LiBaBi (space group P63/mmc), neutral Li vacancy, 24-atom cell by PBEsol => mean outward shift of the defect site's first shell of neighbours 0.050 Å, largest shift of a host atom 0.095 Å
Ga2B4As3Sb3 (space group P3m1), neutral As-on-B antisite (site 2 of 4), 36-atom cell by r2SCAN => mean outward shift of the defect site's first shell of neighbours 0.340 Å, largest shift of a host atom 0.353 Å
RuGa (space group P4/mmm), neutral vacant gallium site (Va_Ga), under -1.5% of biaxial strain in the (001) plane, 32-atom cell by PBEsol => mean outward shift of the defect site's first shell of neighbours -0.008 Å, largest shift of a host atom 0.055 Å
Ti₂TaRh₃ (space group P4/mmm), neutral antisite tantalum on the rhodium sublattice (Ta_Rh) (next to 4 Rh, 4 Ta and 4 Ti), 24-atom cell by r2SCAN => mean outward shift of the defect site's first shell of neighbours 0.015 Å, largest shift of a host atom 0.157 Å
Li₂TlGaSe₄ (space group I4̄), neutral antisite gallium on the thallium sublattice (Ga_Tl), 64-atom cell by HSE06 => mean outward shift of the defect site's first shell of neighbours -0.219 Å, largest shift of a host atom 0.221 Å
ZrIn₂Al (space group I4/mmm), neutral antisite zirconium on the indium sublattice (Zr_In), 36-atom cell by r2SCAN => mean outward shift of the defect site's first shell of neighbours -0.013 Å, largest shift of a host atom 0.059 Å
In₂AlPSb₂ (space group P3m1), neutral vacant antimony site (Va_Sb) (site 1 of 4), 48-atom cell by r2SCAN => mean outward shift of the defect site's first shell of neighbours -0.213 Å, largest shift of a host atom 0.405 Å
CsCl-type SmTl, neutral vacant thallium site (Va_Tl), 32-atom cell by PBEsol => mean outward shift of the defect site's first shell of neighbours -0.034 Å, largest shift of a host atom 0.034 Å
Cd₄HgS₂Se₃ (space group P1), neutral antisite selenium on the sulfur sublattice (Se_S) (next to 4 Cd), 30-atom cell by HSE06 => mean outward shift of the defect site's first shell of neighbours 0.085 Å, largest shift of a host atom 0.088 Å
In₉SnBi₂ (space group P4/mmm), neutral antisite indium on the bismuth sublattice (In_Bi), 24-atom cell by r2SCAN => mean outward shift of the defect site's first shell of neighbours -0.019 Å
Ti₃Ir (space group Immm), neutral antisite titanium on the iridium sublattice (Ti_Ir), 36-atom cell by r2SCAN => mean outward shift of the defect site's first shell of neighbours 0.038 Å, largest shift of a host atom 0.126 Å
MgRh₂Ni (space group I4̄m2), neutral antisite magnesium on the nickel sublattice (Mg_Ni), 32-atom cell by r2SCAN => mean outward shift of the defect site's first shell of neighbours 0.048 Å, largest shift of a host atom 0.074 Å
Sr2CoWO6 (space group P21/c), neutral Co vacancy, 40-atom cell by PBEsol => mean outward shift of the defect site's first shell of neighbours 0.111 Å, largest shift of a host atom 0.206 Å
Cu₂Ge (space group P4/nmm), neutral vacant copper site (Va_Cu) (12-fold site), 24-atom cell by r2SCAN => mean outward shift of the defect site's first shell of neighbours -0.047 Å, largest shift of a host atom 0.105 Å
La₂Ir₃AgGa₄ (space group P4̄m2), neutral vacant gallium site (Va_Ga) (site 2 of 3), 30-atom cell by r2SCAN => mean outward shift of the defect site's first shell of neighbours -0.050 Å, largest shift of a host atom 0.119 Å
Ba₂Bi₂Se₅ (space group P3̄m1), neutral antisite bismuth on the selenium sublattice (Bi_Se) (next to 6 Ba), 36-atom cell by r²SCAN+D3(BJ) => mean outward shift of the defect site's first shell of neighbours 0.136 Å, largest shift of a host atom 0.147 Å